r2SCAN run on Pt4CoZn3 (Fmmm, no. 69) finished: magnetic moment = 0.3 Bohr magnetons per atom
PBEsol run on MnAlSi (Pnma, no. 62), (010) surface, 6.0 Å film finished: magnetic moment = 0.4 Bohr magnetons per atom
r2SCAN run on La2Ni2O5 (C2/c, no. 15) finished: magnetic moment = 0.2 Bohr magnetons per atom
rVV10 run on TiV2Se6 (C2/m) finished: magnetic moment = 0.2 Bohr magnetons per atom
PBEsol run on CrRh2, (001)-oriented slab, about 11 Å thick finished: magnetic moment = 0.5 Bohr magnetons per atom
HSE06 run on ZrCo2P2, (100)-oriented slab, about 7 Å thick (on the ordered crystal's own axes), with Mn for the outermost Co finished: magnetic moment = 0.9 Bohr magnetons per atom
vdW-DF2 run on RuCo4Ni (Amm2, no. 38) finished: magnetic moment = 1.0 Bohr magnetons per atom
MS-B86bl run on YFe4Si2 (P42/mnm, no. 136), (100) surface, 7.0 Å film finished: magnetic moment = 0.7 Bohr magnetons per atom
PBEsol run on VSn2 (P6422, no. 181), (11-20) surface, 11.3 Å film (remark: doubtful) finished: magnetic moment = 0.4 Bohr magnetons per atom
r2SCAN run on Y6MnSn2, (10-10)-oriented slab, about 14 Å thick (on the ordered crystal's own axes) finished: magnetic moment = 0.0 Bohr magnetons per atom
GAM run on MnNiSeS3 (Cm) finished: magnetic moment = 0.4 Bohr magnetons per atom
PBEsol run on Y2MnSe2S2 (Imma) finished: magnetic moment = 0.7 Bohr magnetons per atom
PBEsol run on CsCrSe2 (R-3m), (11-20) surface, 5.8 Å film finished: magnetic moment = 0.5 Bohr magnetons per atom
r2SCAN run on Fe3Co (P4/nmm, no. 129), (100) surface, 5.6 Å film finished: magnetic moment = 2.7 Bohr magnetons per atom
LDA run on Cs2TlMnCl6, (110)-oriented slab, about 8 Å thick (on the ordered crystal's own axes) finished: magnetic moment = 0.4 Bohr magnetons per atom
PBEsol run on Fe2Ni3Cu (P4/mmm, no. 123) finished: magnetic moment = 1.1 Bohr magnetons per atom
r2SCAN run on Tl2MnSiSe4 (I-42m), (100) surface, 4.0 Å film (remark: not the ground state) finished: magnetic moment = 0.6 Bohr magnetons per atom
PBEsol run on UMo2O6 (C2/m, no. 12) finished: magnetic moment = 0.2 Bohr magnetons per atom
PBEsol run on V4FeCo3Pt2Ni6 (C2, no. 5) finished: magnetic moment = 0.7 Bohr magnetons per atom
r2SCAN+rVV10 run on Sc2V3O8 (C2/m) finished: magnetic moment = 0.4 Bohr magnetons per atom
r2SCAN run on Y2Cr2CSi2 (C2/m, no. 12), (100) surface, 8.5 Å film finished: magnetic moment = 0.7 Bohr magnetons per atom
HSEsol run on monoclinic wolframite-type copper tungstate, (010) surface, 16.6 Å film (remark: not the ground state) finished: magnetic moment = 0.2 Bohr magnetons per atom
PBEsol run on dysprosium arsenate (DyAsO4) (I41/amd, no. 141), (110) surface, 5.0 Å film finished: magnetic moment = 0.8 Bohr magnetons per atom
PBEsol run on TaRu2Fe (Fm-3m, no. 225), (110) surface, 8.6 Å film finished: magnetic moment = 0.9 Bohr magnetons per atom
PBEsol run on NbRu3, (0001)-oriented slab, about 9 Å thick, with Co for the outermost Ru finished: magnetic moment = 0.4 Bohr magnetons per atom
r2SCAN run on MnC2O6 (R-3, no. 148), 2D sheet, 2 layers finished: magnetic moment = 0.3 Bohr magnetons per atom
r2SCAN run on IrCo (P-3m1, no. 164), (10-11) surface, 6.6 Å film finished: magnetic moment = 1.1 Bohr magnetons per atom
r2SCAN run on FeCoPt2 (Cm, no. 8), (010) surface, 5.4 Å film finished: magnetic moment = 1.5 Bohr magnetons per atom
HSE06 run on Eu2PBr (R-3m, no. 166), (11-20) surface, 8.4 Å film finished: magnetic moment = 3.5 Bohr magnetons per atom
LDA run on Cs4RuO4 (C2/m, no. 12), (010) surface, 9.9 Å film finished: magnetic moment = 0.2 Bohr magnetons per atom
HSE03 run on Ni3AgCu4 (Pmm2, no. 25) finished: magnetic moment = 0.3 Bohr magnetons per atom
HSE06 run on AlB2-type CrB2 (P6/mmm), (10-11) surface, 9.6 Å film (remark: doubtful: the run may have ended in a false, metastable or unconverged electronic or spin state) finished: magnetic moment = 0.4 Bohr magnetons per atom